Within DFT-r2SCAN, Na on Al's site in Ta2AlC in P63/mmc is found to have a local magnetic moment on Na of 0 Bohr magnetons, a relaxation volume ΔV_rel of 6.0 Å3, a d_min(Na-Ta) of 2.91 Å and a d_min(Na-Al) of 3.05 Å.